Simulation summary

zinc at the symmetric [-111] tilt boundary Σ7 (321) of fcc iridium, 1.21 solute atoms per nm² by RPBE (remark: the same calculation in r2SCAN missed its lab check) -> min. E<sub>seg</sub>, E(most stable segregation site) − E(most stable site in bulk Ir) -0.17 eV